Calculated properties

tetragonal indium orthotantalate (InTaO<sub>4</sub>) (space group I4<sub>1</sub>/amd, No. 141) by PBEsol => volumetric mass density 8.174 g/cm³, ⟨d<sub>NN</sub>⟩ 2.004 angstrom, length of lattice vector a 6.462 angstrom, unit cell dimension c 7.001 angstrom, average nearest-neighbor distance at the 4-coordinate In site 2.002 angstrom
monoclinic sodium lithium scandium sulfide (Na<sub>2</sub>LiSc<sub>3</sub>S<sub>6</sub>) (space group P2/m, No. 10), at a pressure of 5 GPa by PBE => maximum first-shell bond length around lithium 2.543 angstrom, volumetric strain -6.081 %
orthorhombic ordered In<sub>0.8</sub>Al<sub>0.2</sub>P<sub>0.8</sub>As<sub>0.2</sub> (space group Imm2, No. 44) by MACE-MPA-0 (machine-learned potential) (remark: without LO-TO splitting) => highest Γ-point phonon frequency 382 cm-1
TaSi2C3 (space group P3m1) by PET-OMat-S (machine-learned potential) => mean atomic volume 12 Å³/atom
GeSi3O8 (space group P-4) by MACE-MPA-0 (machine-learned potential) => ΔE<sub>f</sub> -2.7 eV/atom
tetragonal indium gallium nitride (In<sub>2</sub>GaN<sub>3</sub>) (space group I-4m2, No. 119) by PBE => mean atomic volume 15 Å³/atom
orthorhombic iron bismuth bromide (FeBiBr) (space group Pmn2<sub>1</sub>, No. 31), at the lattice parameters of FeBiI by PBE => computed energy band gap 0.0 eV
monoclinic ordered Cd<sub>0.75</sub>Zn<sub>0.25</sub>Te<sub>0.5</sub>Se<sub>0.5</sub> (space group Pm, No. 6), -0.75% (001) biaxial strain by HSE06 => computed direct band gap 1.376 eV